[SCAN] TlAlPAs in P3m1, no. 156 (remark: doubtful: it includes the strain energy of another functional's geometry): E_f = -0.2 eV/atom
[SevenNet-l3i5+D3(BJ) (machine-learned potential)] rock salt SrSe in Fm-3m, no. 225: aggregate compressional wave velocity V_P = 4.082 km s⁻¹, S-wave velocity of the polycrystalline material = 2.218 km s⁻¹, Θ_D (elastic) = 237.0 K
[PBE+U] SrCdNi4O8 in Imm2: cell volume per atom = 13 A^3/atom
[revPBE+D3(BJ)] stannite-type Cu2ZnSnS4, +1.6% [001] uniaxial strain, lateral dimensions fixed: ΔE vs. the undeformed cell = 1.524 meV per atom, uniaxial stress (tension positive) = 1.591 GPa
[vdW-DF-cx] potassium lanthanum ruthenium oxide KLaRu2O6 in P4/mmm, no. 123 (remark: doubtful): DOS spin polarization near E_F = 11.16 %, maximum site-projected spin moment = 0.248 μ_B
[PET-MAD-S 1.6 (machine-learned potential)] potassium bismuth zirconium oxide KBiZr2O6 in Fm-3m, no. 225: cell volume per atom = 14 A^3/atom
[Stillinger-Weber (force field)] cadmium zinc selenide Cd3Zn2Se5 in R3m, no. 160, +1% (11-20) biaxial strain: cell volume per atom = 26 A^3/atom
[r2SCAN] TaVCN in Pmm2, no. 25, +0.75% uniaxial strain parallel to [100]: cell volume per atom = 10 A^3/atom
[rev-vdW-DF2] MgSn2GeO4 in Cm, no. 8, pressure: 2 GPa (remark: doubtful): harmonic mean of the directional hole effective masses = 2.242 m0
[PBEsol] Sr2InVS6 in Pmm2, at 8 GPa: unit cell dimension a = 4.368 Å, b = 7.790 Å, lattice parameter c = 6.137 Å, density = 4.241 g cm⁻³, average nearest-neighbour interatomic distance = 2.392 Å, minimum first-shell distance around V = 2.111 Å
[rSCAN] Zr3N2O3 in Cmc21, no. 36, +2.25% (001) biaxial strain: calculated minimum vertical band gap = 3.149 eV
[r2SCAN+D3(BJ)] GaB5N6 in P-62m, no. 189, -2.4% (11-20) biaxial strain: effective mass of electrons = 0.69 m0
[PBE] scandium aluminum gallium nitride Sc2AlGa3N6 in Cm, no. 8, pressure: 6 GPa: unit cell dimension a = 9.487 Å, b = 4.372 Å, lattice parameter c = 6.051 Å, density = 5.729 g cm⁻³, average nearest-neighbour interatomic distance = 2.077 Å, minimum first-shell distance around N = 2.027 Å
[rSCAN] NaCl-type KBr, pressure: 1 GPa: effective mass of electrons = 0.37 m0 [lab value: KBr (Fm-3m) at ambient pressure: electron mass = 0.7 m_e (polaron mass, low temperature, cyclotron resonance)]
[SevenNet-0+D3(BJ) (machine-learned potential)] magnesium indium aluminum oxide MgInAlO4 in Imma, no. 74, +1% uniaxial strain parallel to [001]: cell volume per atom = 11 A^3/atom
[PET-OMat-S (machine-learned potential)] Ni-Ag-Cu compound Ni3Ag2Cu7 in P-4m2, no. 115: cell volume per atom = 12 A^3/atom
[MACE-MPA-0 (machine-learned potential)] Mn-Co compound MnCo3 in Pmmm, no. 47 (remark: without LO-TO splitting): highest phonon wavenumber at q = 0 (without LO–TO splitting) = 194 cm⁻¹
[PBE] Cu-Zn compound Cu6Zn in R-3m, no. 166, +3% (0001) biaxial strain: calculated band gap = 0.0 eV
[LAK] GeBrI in P3m1: calculated band gap = 2.5 eV
[PBEsol] indium aluminum phosphide In3AlP4 in I-42m, no. 121: E_f = -0.3 eV/atom
[PBEsol] Ga2PAs in P3m1, no. 156 (remark: without LO-TO splitting): highest phonon wavenumber at q = 0 (without LO–TO splitting) = 350 cm⁻¹
[r2SCAN] Ir2NiGe2Si in P3m1, no. 156: average DOS within approximately ±0.2 eV of the Fermi level = 0.520 states/eV per atom
[PBEsol] Hf-Co compound HfCo2 in Fd-3m, no. 227: unit cell dimension a = 6.788 Å, density = 12.59 g cm⁻³, average nearest-neighbour interatomic distance = 2.538 Å, minimum first-shell distance around Co = 2.400 Å, longest Co–neighbour distance in the first coordination sphere = 2.400 Å [lab value: a = 6.896 Å (C15, 298 K)]
[WC] rock salt CaTe, -2% uniaxial strain parallel to [001]: calculated minimum vertical band gap = 2.425 eV
[revPBE+D3(BJ)] aluminum gallium arsenide Al3GaAs4 in P-43m, no. 215, -1.5% (111) biaxial strain: ΔE vs. the undeformed cell = 4.271 meV per atom, average in-plane stress (tensile positive) = -2.639 GPa
[r2SCAN] Hf3TiS8, sheet, +1% biaxial strain in its plane: E_vac − E_VBM = 6.7 eV
[LDA] tetragonal HfO2 (remark: doubtful): static k value = 45 [lab value: HfO2 (phase not stated): static permittivity = 25 (gate dielectric)]
[r2SCAN] Zn2SnSiO6 in P21/c, no. 14: effective mass of electrons = 0.27 m0
[AM05] zinc mercury selenide Zn5HgSe6 in P3m1, no. 156 (remark: doubtful: it includes the strain energy of another functional's geometry): E_f = -0.6 eV/atom
[PBE+D3] Bi2IBr in Cm, no. 8, applied [100]–[010] shear of +4.5%: effective mass of electrons = 0.28 m0
[PBEsol] monoclinic CaC2-III: minimum distance from Ca to any other atom = 2.541 Å
[PBE] strontium iron copper oxide Sr2FeCuO6 in Fm-3m, no. 225, +2.4% uniaxial strain parallel to [111]: average DOS within approximately ±0.2 eV of the Fermi level = 0.445 states/eV per atom, DOS spin polarization near E_F = -37.77 %, maximum site-projected spin moment = 2.380 μ_B